First-principles data

crystal	case	method	remark	d(In–N) of the reacting pair at the TS [Å]	d(C–Hf) of the reacting pair at the TS [Å]	d(In–C) of the reacting pair at the TS [Å]	d(N–Hf) of the reacting pair at the TS [Å]
a-HfO₂ slab with 6.7 surface OH per nm²	reaction [C6H6N]* + InMe3 → Me* + [C6H6N]InMe2 (InMe3 = trimethylindium) at a full inhibitor layer of aniline (bound by aniline + OH* → C6H6N* + H2O; 4.2 per nm²), 1.19 nm² cell	r2SCAN+rVV10	one patch of a glass that a learned potential made	2.55	2.32	2.67	2.54